According to LAK on r²SCAN geometries, an O atom (bonded to 4 Zn; 3.66 Å from the defect) at an O vacancy (charge 0; the missing O was bonded to 1 In and 3 Zn; nearest metals Zn at 1.7 Å, Zn at 1.9 Å, Zn at 2.0 Å, In at 2.6 Å and Zn at 3.1 Å) in amorphous In-Zn oxide (In:Zn = 1:5) (remark: such values missed their lab check; a learned potential made the glass; it may ionize in a larger cell; the sign means little, as η is near 1) has a ¹⁷O quadrupole coupling constant (C_Q) of 2.67 MHz.
At the LAK on r²SCAN geometries level, an O atom (bonded to 3 In and 1 Zn at 2.04 to 2.24 Å) in amorphous In-Zn oxide (In:Zn = 2:1) (defect-free, quenched sample 8) (remark: such values missed their lab check; a learned potential made the glass) shows a ¹⁷O quadrupole coupling constant (C_Q) of 1.27 MHz.
At the DD-RSH-CAM level, a gold dopant on a barium site in rhombohedral barium titanate (remark: the carriers may be the host's own; a charge may not be stable; this method missed its lab check) shows an upper limit of the stable charge-state range of 3 e.
According to transition-state theory on r²SCAN+rVV10, the reaction Ta-O + H2S → Ta-SH + H-O of one molecule with one Ta-O bond in amorphous Ta2O5 (at one 2.01 Å bond picked for a low transition state, with the attacked Ta bonded to 5 O, and the leaving O to 3 Ta at angles of 100° and 141° to the bond) (remark: not checked against measurements; a learned potential made the glass; may be several orders of magnitude too high; the search is unsure in glasses with a metal; rough, as the saddle's unstable mode wasn't resolved; the attacked bond doesn't fully break; the product is barely a minimum; no tunnelling or back reaction) has a log10 of the first-order rate constant in s⁻¹ at 25 °C for a molecule adjacent to the bond of 0.6 and a log10(r/s⁻¹) for the per-bond rate r at 25 °C and an equilibrium gas pressure of 1 bar of -8.3.
According to HSE06 on r²SCAN geometries, an O vacancy holding one H (charge 0; as H on metal; the missing O was bonded to 3 In; nearest metals In at 2.0 Å, In at 2.3 Å, Zn at 2.8 Å, In at 2.8 Å and Zn at 3.2 Å) in amorphous In-Zn oxide (In:Zn = 1:1) (remark: not checked against measurements; a learned potential made the glass; it may ionize in a larger cell; this form is never the stable one in HSE06) has a standard deviation of the full EPR spectrum due to In, Ga and H hyperfine splittings of 330.5 mT, an rms EPR linewidth ΔB_rms (whole pattern, In, Ga and H hyperfine structure, top-contributing nucleus left out) of 12.4 mT and a spin delocalization (participation ratio, fraction of the ~160-atom cell) of 0.044.
At the r²SCAN+rVV10 level, the reaction W-O + HF → W-F + H-O of one molecule with one W-O bond in WO3 with an amorphous structure (at one 1.76 Å bond picked for a low product, with the attacked W bonded to 5 O, and the leaving O to 2 W at an angle of 126° to the bond, before the molecule comes) (remark: a learned potential made the glass; its cells are open ones, with large voids) shows a net charge on the attacked W by Bader partitioning of 2.94 e and a Bader charge on the leaving O atom of -1.01 e.
According to PBEsol on HSE06 geometries, a scandium dopant on an aluminum site next to a nitrogen vacancy in wurtzite aluminum nitride (No. 186) (charge +2, spin 1/2, about Cs symmetry, nucleus: Al with 4 N at 1.88 to 1.93 Å, 5.36 Å from the atom with the most spin, mean of 2 alike) (remark: rough, as it's sensitive to the k-mesh; the isotropic part lacks core polarization) has a ²⁷Al Fermi contact coupling A_iso of 13.6 MHz and an axial part b of the aluminum-27 hyperfine interaction (A∥ = A_iso + 2b) of 0.72 MHz.
According to GGA-PBEsol, an adsorbed Re monomer on clean HfO2(-111) (monoclinic phase) (unreacted with the surface) (remark: the same calculation in r2SCAN+rVV10 missed its lab check; rests on an intact structure that is metastable against reacting with the surface) has an energy required to remove the adatom from the surface to vacuum as a free atom of 2.72 eV.
At the optB88-vdW on rev-vdW-DF2 geometries level, an ordered monolayer of the phosphonic acid C4H11O3P (R-PO(OH)2 → RPO3H* + ½ H2, R = butyl) on clean rhodium (111) surface (remark: not checked against measurements; a small difference, which magnifies errors) shows a ΔE_rxn per additional molecule for a coverage change from 3.22 to 4.02 nm⁻² (exothermic if negative) of -2.0 eV and a ΔE_rxn per additional molecule for a coverage change from 4.02 to 4.60 nm⁻² (exothermic if negative) of -1.9 eV.
According to LC-ωPBE, O_2Ge≡Si• near the interface of SiO2 on Ge(001) (1.1 Å into the amorphous SiO2 from interface 2, total charge 0, reaction: Si• + H2 → Si-H + H) (remark: one path at one site in one model; the dangling bond's spin starts on another atom; the bonds that change differ from those named; the released atom ends up bonded, not free; the same calculation in HSE06 missed its lab check) has a ΔE_IS vs. DB⁰ + H2(g) of -0.25 eV, an apparent reaction barrier measured from the isolated neutral dangling bond and gaseous H2 of 1.05 eV and an energy of the final state with respect to the neutral dangling bond plus free H2 of -0.42 eV.
At the r²SCAN+rVV10 level, the reaction Al-O-H* + InMe3 → Al-O-InMe2* + CH4 (next cycle's ligand exchange; following O-H* + AlMe3 → O-AlMe2* + CH4 and then O-AlMe2* + H2O → O-AlMe(OH)* + CH4 and then O-AlMe(OH)* + H2O → O-Al(OH)2* + CH4; the grafted Al is bonded to one O and one OH of the surface) on low-cristobalite SiO2(101) carrying 4.9 single (Q³) SiOH groups per 100 Å² (1.63 nm² cell) (remark: the reference surface relaxed to a lower form; the starting fragment isn't quite the equation's; charges from the smooth valence density) shows a net Bader charge of the reacting In at the TS of 1.33 e and a net Bader charge of the reacting C at the TS of -0.42 e.
At the r²SCAN+rVV10 level, the ligand transfer F* + B(OCH3)3 → OCH3* + BF(OCH3)2, which hands OCH3 to a top Zn atom (originally bonded to 4 F and 1 O) on fluorinated (10-10) facet of wurtzite-phase ZnO carrying 11.9 F per square nanometre (1.34 nm² cell) (remark: the surface is metastable, as it has a lower form) shows a ZPE correction to the activation energy from the adsorbed state of -0.01 eV, a ZPE correction to the adsorption energy before reaction of 0.02 eV and a ZPE correction to the reaction energy (separated reactants → separated products) of -0.01 eV.